First-principles data

Within PET-OMat-S+D3(BJ) (machine-learned potential), a (10-10)-oriented surface of wurtzite ZnS (13.3 Å film) is found to have a surface energy σ of 0.64 J m⁻².
Within PBE+D3(BJ), a 2D slab of HfPtSSe3 [No. 6] (1 layer) is found to have a formation energy per atom of -0.72 eV per atom.
A Nb-for-Mo substitution (NbMo) in C40 MoSi2 (1 in 9) was studied in DFT (PBEsol), where its substitution energy E_sub equals -0.18 eV.
A (11-20)-oriented surface of ordered InP0.5As0.5 [No. 156] (4.2 Å film) was studied in optB88-vdW, where its surface energy σ equals 0.54 J m⁻².
Within RPBE, the (110) surface of Cs3BrI2 [P4/mmm] (6.3 Å film) is found to have an electron affinity (EA) of 1.25 eV.
Ba2FeTaO6 [No. 123] was studied in r2SCAN meta-GGA (remark: not the ground state), where its cell length a equals 4.027 angstrom, its c lattice constant equals 8.314 angstrom, its calculated density equals 7.481 g/cm³, its nearest-neighbor distance averaged over all atoms equals 2.148 angstrom and its mean interatomic distance between iron and its 6 nearest neighbouring atoms equals 2.073 angstrom.
A (100)-oriented surface of AgAl5 [No. 12] (21.2 Å film) was studied in EAM (force field), where its surface energy σ equals 0.98 J m⁻².
A neutral N-site vacancy (VN) in a sheet of ZrNCl (24-atom cell) was studied in AM05 (remark: doubtful), where its E_vac − EF equals 4.56 eV.